Computed values

Formula	Symmetry	Case	Theory	Remark	Result
AsGeTe	#52	at 600 kelvin	r²SCAN+rVV10	-	median speed (heat carriers along the worst direction) 0.83 km/s; median lifetime (heat carriers along the worst direction) 19 ps
neodymium oxytungstate	#19	-	r²SCAN	-	hole Frohlich coupling 8.86; mean longitudinal polar phonon 68 meV
magnesium zirconate	#148	p-type carriers	r²SCAN+SOC	-	Seebeck coefficient at 300 K (doping 1e+18 per cm³) 817 μV/K; Seebeck coefficient at 300 K (doping 1e+19 per cm³) 618 μV/K; Seebeck coefficient at 300 K (doping 1e+20 per cm³) 420 μV/K; Seebeck coefficient at 300 K (doping 1e+21 per cm³) 222 μV/K
Ca2O5Te	#15	at 600 kelvin	r²SCAN	-	frequency below which heat is carried (50%) 70 cm-1; frequency below which heat is carried (90%) 335 cm-1
K2NiF4-type C2S	#139	-	r²SCAN	-	electron Frohlich coupling 2.23; electron polaron binding 194 meV; electron polaron mass 0.98 m_e; mean longitudinal polar phonon 84 meV
AlGeTe3	#162	p-type carriers	HSE06+SOC	-	Seebeck coefficient at 300 K (doping 1e+18 per cm³) 415 μV/K; Seebeck coefficient at 300 K (doping 1e+19 per cm³) 227 μV/K; Seebeck coefficient at 300 K (doping 1e+20 per cm³) 94 μV/K; Seebeck coefficient at 300 K (doping 1e+21 per cm³) 70 μV/K
Bi10O24Se3	#5	-	r²SCAN	-	refractive indices for light polarised (at θ = 2° from z and φ = 180° from x) 2.122; refractive indices for light polarised (along b) 2.184; refractive indices for light polarised (at θ = 88° from z and φ = 0° from x) 2.230
LaMnN4Sr	#11	-	r²SCAN	without LO-TO splitting	highest zone-center phonon 910 cm-1